First-principles data

MgCdSSe (P4/mmm, tetragonal)
functional: MS-PBEl
density of states within about 0.4 eV of the Fermi level: 0.110 states/eV per atom